{"formula": "Ac4Bi2MgO4", "sg": "I4/mmm", "xc": "r²SCAN", "shear elastic modulus [GPa]": 38, "Young's modulus [GPa]": 96}